MgPd6Tl in I4mm, no. 107; r²SCAN; width of the hyperbolic range of photon energy 0.00 eV; chroma C* 4; lightness L* 83; redness a* -1; yellowness b* 3; least plasma energy over polarisations 3.17 eV
periclase (MgO); a fit to the RPA's screening (on r2SCAN's bands); inverse range of the screening 1.45 Å⁻¹
CsRbSnS3 in C2/m, no. 12; r2SCAN+rVV10; net moment 0.00 μB/atom
HgCd4Se5 in R3m, no. 160; HSE06; calculated least direct gap 0.98 eV
MgZn2S3 in Cmc21, no. 36; ensemble Monte Carlo (on r2SCAN's valleys corrected by HSE06); fall of the electrons' velocity between the field of its maximum and twice that field 38 %; maximum drift velocity of electrons 1.81 10⁷ cm/s; field at which electrons reach 90% of their maximum velocity 71 kV/cm; electron mobility along the field by Monte Carlo 410 cm²/(V s); field at the electrons' peak velocity 92 kV/cm; mean energy of electrons at 100 kV/cm 0.377 eV
Ta2Ga3Al3 in P-4m2, (111) surface; r²SCAN; work function 4.30 eV
TlNb12As4Te12 in Cm, no. 8; r2SCAN with spin-orbit coupling; mean spin splitting at the Fermi level in r2SCAN 5 meV
MgZn3Se4 in I-42m, no. 121; HSEsol; energy of formation -0.99 eV/atom
Sr2GaNbO6 in I4/m; r2SCAN+U; energy of formation -3.06 eV/atom
SmGaO3 in Pnma, no. 62; r²SCAN; bulk modulus 194 GPa
Zr4Cu3 in I4/mmm, no. 139, (101)-oriented surface; r²SCAN; work function 3.89 eV
Ti3Ru4Si in Im-3m, no. 229; r²SCAN; density 8.66 g/cm³; energy above competing phases 19 meV/atom; cohesive energy 6.37 eV/atom; states at Fermi level 0.11 per eV per atom
ZrNb4 in C2/m, no. 12; r²SCAN; volume 18.9 Å³/atom
In4Sb2Se9 in P-3c1; derived from AMSET without the carriers' screening of phonons (r2SCAN's bands fitted to HSE06's, with spin-orbit coupling), and from the phonons' Boltzmann equation (r2SCAN); peak figure of merit with electrons at 300 K for the calculated lattice 0.108
B2 CoAl in Pm-3m, no. 221, (111)-oriented surface; r2SCAN+rVV10; work function 4.48 eV
Sr2MnO4 in I4/mmm; r²SCAN; calculated band gap 1.20 eV